{"formula": "transition state of the gas-phase abstraction Rh(Me-amd)(CO)2 + H → Rh(CH3NC(CH3)NCH2)(CO)2 + H2", "case": "doublet path; Me-amd: N,N'-dimethylacetamidinate", "xc": "ωB97X-D3(BJ)", "absolute value of the imaginary frequency [cm-1]": 1252, "Hirshfeld charge of the first reactant fragment [e]": 0.06, "spin density summed over the first reactant's atoms": 0.48}
{"formula": "a-SiO₂ with a surface OH coverage of 4.1 per nm²", "case": "reaction [C2H3O2]* + CoCp2 → C5H5* + [C2H3O2]Co(C5H5) (CoCp2 = bis(cyclopentadienyl)cobalt) at a full inhibitor layer of acetic acid (bound by AcOH + OH* → C2H3O2* + H2O; 3.4 per nm²), less one molecule per cell,, 1.45 nm² supercell", "xc": "optB88-vdW//r²SCAN+rVV10", "remark": "not checked against measurements; one patch of a glass that a learned potential made; the slab has a lower form", "ΔE_rxn (separated reactants → separated products) [eV]": 1.43}